According to HSE, rhombohedral gallium ferrite [R3̄] has a calculated band gap of 3.43 eV. Experimentally, FeGaO3 (Pna21) has a band gap of 2.7 eV (approximate value, photocatalyst sample).

At the r2SCAN+rVV10 level, GaCrS3 [P3c1] shows a D_calc of 3.64 g/cm3, a signed distance to the hull of all other phases (positive above) of 30 meV per atom and a cohesive energy Ec of 4.12 eV/atom.

At the HSE level, monoclinic Tl₂Ge₅S₆ [P2₁/c] shows a calculated smallest direct gap of 1.29 eV.

According to r2SCAN+U, monoclinic Cu₃HfTa₃O₁₁ [C2/c] has a mean atomic volume of 11.9 Å³ per atom.

At the r2SCAN+rVV10 level, tetragonal Tl₂Mg₅Te₈ [I4̄m2] shows a mean atomic volume of 34.7 Å³ per atom.

At the r2SCAN+rVV10 level, the (110) surface plane of monoclinic KTlCS₃ [Cc] shows a surface energy of 0.27 J/m^2.

According to r2SCAN+U, MgNi3O4 [P63mc] has a highest magnetic moment on any atom of 1.68 μ_B, a magnetic polarization J of 0.00 T and a FM stabilisation energy against the most favourable competing order of -52.4 meV per magnetic atom.

At the HSE level, monoclinic Zn₂Ni₃O₈ [C2/m] shows a net magnetic moment μ of 0.00 μB/atom.